- (001)-oriented silicon with a chemisorbed chlorine adlayer (2×1 reconstruction), reaction GeCl2(g) + Cl* → GeCl3* (insertion in a surface bond) at a surface Si atom, simulation cell of area 2.36 nm²: transition-state theory on rev-vdW-DF2//r2SCAN+rVV10 (remark: not checked against measurements) log10 surface reaction rate constant (s⁻¹, from the adsorbed state, 800 °C) 7.6
- α-cristobalite SiO2(101) with 4.9 single silanols per nm², reaction La-O-H* + Hf(NMe2)4 → La-O-Hf(NMe2)3* + HNMe2 (next cycle's ligand exchange; following O-H* + LaCp3 → O-La(C5H5)2* + CpH and then O-La(C5H5)2* + H2O → O-La(C5H5)(OH)* + CpH and then O-La(C5H5)(OH)* + H2O → O-La(OH)2* + CpH; the grafted La is bonded to two O and two OH of the surface), 1.63 nm² cell: transition-state theory on rev-vdW-DF2//r2SCAN+rVV10 (remark: r2SCAN+rVV10 missed its lab check on barriers; a barrierless path may exist; a lower path may exist; other bonds change too) log10 k_ads→TS (k in s⁻¹) at 100 °C 3.7, log10 k_ads→TS (k in s⁻¹) at 200 °C 5.6, log10 k_ads→TS (k in s⁻¹) at 300 °C 6.8, log10 k_ads→TS (k in s⁻¹) at 400 °C 7.7
- Si(001)-(2×1):H surface with SB steps of the rebonded type, bare only at the reaction site, reaction Ge2H6(g) → GeH3* + GeH3* (dissociative adsorption) at two neighbouring rebonded atoms at a step's foot (bare Ge and bare Ge), surface supercell of 4.73 nm²: transition-state theory on rev-vdW-DF2//r2SCAN+rVV10 (remark: r2SCAN+rVV10 missed its lab check on barriers) log10 k_ads→TS (k in s⁻¹) at 800 °C 9.7, log10 k_ads→TS (k in s⁻¹) at 1000 °C 10.1